Calculated properties

Compound & Symmetry & System & Method & Result \\
\hline
Cu3PS4 & I-42m & As substitutional on P, on 1 of 4 sublattice sites & PBEsol & calculated maximum gap around the Fermi energy 0.352 eV; calculated HOMO-LUMO energy gap ΔE_HL 0.352 eV \\
KB3S5 & P1 & As substitutional on S (site 2 of 5), on 1 of 20 sublattice sites & HSE06 & calculated maximum gap around the Fermi energy 1.770 eV; calculated HOMO-LUMO energy gap ΔE_HL 1.770 eV; net μ_spin per cell 1 Bohr magnetons; largest on-site spin moment 0.369 Bohr magnetons \\